Computed values

Task: estimate the r²SCAN result for O on N's site in a stack of amorphous HfO2 between TaN(001) electrodes with 4.8 more O per nm² (4.4 Å inside the electrode from interface 1, at a site bonded to 6 Ta, 8.0×10¹³ per cm²) (remark: one site in one model).
Answer: shortest interatomic distance from the O atom to a bonded neighbor, Ta 2.33 angstrom and qB(O), the net Bader charge -1.43 e